Simulation summary

CuAuF5 in P-1
functional: r²SCAN and HSE06
frequency of the highest polar LO mode: 667 cm-1

NdIrIn2 in Cmcm
functional: r2SCAN
resistivity ρ at 300 K: 40 uOhm cm

V2MoSiO6 in P1
functional: r²SCAN+U
c_v at 298 K: 0.544 J g⁻¹ K⁻¹

SrHgGeSe4 in Ama2
functional: r²SCAN+rVV10 and r²SCAN
maximum TSM electromechanical coupling k²: 0.6 %
maximum clamped-film piezoelectric constant e_31,f: 0.16 C/m²
maximum piezoelectric energy-harvesting figure of merit (FOM): 0.21 GPa